Computed values

formula, symmetry, theory, remark, result
Au2GeSSe2, Cmc21, rev-vdW-DF2, -, hole effective mass mh* harmonically averaged over directions 0.764 m0
CsTaOBr4, C2, DFT (PBEsol), doubtful, hole effective mass mh* harmonically averaged over directions 1.262 m0
Cd2ZnSeTe2, Cmc21, r2SCAN meta-GGA, -, hole effective mass mh* harmonically averaged over directions 0.265 m0
In4AlSb3As2, Imm2, TASK, -, hole effective mass mh* harmonically averaged over directions 0.106 m0
ScAl4Sb3P2, P1, DFT (PBEsol), -, "hole effective mass mh* harmonically averaged over directions 0.669 m0; Hill shear modulus 19.42 GPa; Young's modulus E in the Hill approximation 52.57 GPa; max. Γ phonon freq. (computed cell) 405.6 cm^-1; energy of mixing ΔE_mix (reference states: ScAl4P5 and ScAl4Sb5, both in space group I-4) 29.52 meV atom⁻¹; Hill-averaged Poisson ratio 0.353"
RbKMgO2, I4mm, DFT (PBEsol), doubtful, hole effective mass mh* harmonically averaged over directions 1.776 m0
In2Al5Sb7, R3m, r2SCAN meta-GGA, -, hole effective mass mh* harmonically averaged over directions 0.173 m0
BaSrPtO3, C2/m, r2SCAN+rVV10, -, hole effective mass mh* harmonically averaged over directions 1.637 m0
ScInGaN3, P3m1, LDA (VWN), doubtful, hole effective mass mh* harmonically averaged over directions 0.665 m0
Sc2In3AlN6, Cmmm, DFT (PBEsol), -, hole effective mass mh* harmonically averaged over directions 0.513 m0; Hill shear modulus 119.5 GPa; Young's modulus E in the Hill approximation 297.6 GPa; Hill-averaged Poisson ratio 0.246; polycrystalline longitudinal sound velocity 7.342 km/s
Cs3RbPd2Te4, C2, r2SCAN meta-GGA, -, "hole effective mass mh* harmonically averaged over directions 0.788 m0; max. Γ phonon freq. (computed cell) 189.3 cm^-1; energy of mixing ΔE_mix (reference states: Cs2PdTe2 and Rb2PdTe2, both in space group Immm) 3.280 meV atom⁻¹"
Na2Al2PoTe3, Fmm2, vdW-DF-C09, doubtful, hole effective mass mh* harmonically averaged over directions 0.434 m0
NaAg3HfS4, P-43m, TASK, -, hole effective mass mh* harmonically averaged over directions 0.813 m0
CdHg2Zn3S6, P3m1, DFT (PBEsol), -, hole effective mass mh* harmonically averaged over directions 0.204 m0; Hill shear modulus 22.54 GPa; Young's modulus E in the Hill approximation 60.81 GPa; stiffness matrix element C11 97.60 GPa; stiffness matrix element C12 47.04 GPa
CaBeSbH, P3m1, DFT (PBEsol), -, hole effective mass mh* harmonically averaged over directions 0.612 m0
KLi2P, R3m, SCAN, doubtful, hole effective mass mh* harmonically averaged over directions 0.624 m0
LuAuO2, P63/mmc, DFT-LDA, -, hole effective mass mh* harmonically averaged over directions 0.595 m0
MgZnSi2O6, I222, r2SCAN meta-GGA, -, "hole effective mass mh* harmonically averaged over directions 2.455 m0; max. Γ phonon freq. (computed cell) 1129 cm^-1; energy of mixing ΔE_mix (reference states: ZnSiO3 and MgSiO3, both in space group Ibam) -3.148 meV atom⁻¹"
TlLiZn3O4, Cm, DFT-LDA, -, hole effective mass mh* harmonically averaged over directions 0.821 m0
PbSn4Te5, C2/m, r2SCAN meta-GGA, doubtful: the gap is so narrow that the bands may be inverted, hole effective mass mh* harmonically averaged over directions 0.042 m0
NiTa2O6 (nickel tantalate), C2/m, DFT (PBEsol), doubtful, hole effective mass mh* harmonically averaged over directions 1.641 m0
BaSr3Mg2Sb2As2, Cm, HSE06 hybrid DFT, -, "hole effective mass mh* harmonically averaged over directions 0.430 m0; Hill shear modulus 23.01 GPa; Young's modulus E in the Hill approximation 57.29 GPa; max. Γ phonon freq. (computed cell) 255.1 cm^-1; energy of mixing ΔE_mix (reference states: BaSr3Mg2Sb4 and BaSr3Mg2As4, both in space group Cm) -3.720 meV atom⁻¹; Hill-averaged Poisson ratio 0.245"
Ba2Sn3O8, C2/m, r2SCAN+D3(BJ)-ATM, -, hole effective mass mh* harmonically averaged over directions 2.125 m0
CaSnO2S, P4mm, LAK, doubtful, hole effective mass mh* harmonically averaged over directions 1.218 m0